{"formula": "cubic GeO2", "sg": "I-43m, no. 217", "case": "carriers: electrons, per-atom: 0.05", "xc": "r²SCAN", "superconducting temperature with 0.05 electrons per atom in r2SCAN [K]": 0.0, "superconducting temperature by anisotropic theory with 0.05 electrons per atom in r2SCAN [K]": 0.0, "electron-phonon coupling λ with 0.05 electrons per atom in r2SCAN": 0.26, "logarithmic mean energy of the phonons that couple with 0.05 electrons per atom in r2SCAN [meV]": 36.3}
{"formula": "rhombohedral SnS2", "sg": "R-3m, no. 166", "case": "carriers: electrons, per-atom: 0.05", "xc": "r²SCAN", "superconducting temperature with 0.05 electrons per atom in r2SCAN [K]": 0.1, "superconducting temperature by anisotropic theory with 0.05 electrons per atom in r2SCAN [K]": 0.1, "electron-phonon coupling λ with 0.05 electrons per atom in r2SCAN": 0.31, "logarithmic mean energy of the phonons that couple with 0.05 electrons per atom in r2SCAN [meV]": 23.8}
{"formula": "cubic NaTlMg6Se2S6", "sg": "Fm-3m, no. 225", "case": "carriers: electrons, per-atom: 0.05", "xc": "r²SCAN", "superconducting temperature with 0.05 electrons per atom in r2SCAN [K]": 9.1, "superconducting temperature by anisotropic theory with 0.05 electrons per atom in r2SCAN [K]": 9.1, "electron-phonon coupling λ with 0.05 electrons per atom in r2SCAN": 0.92, "logarithmic mean energy of the phonons that couple with 0.05 electrons per atom in r2SCAN [meV]": 12.9}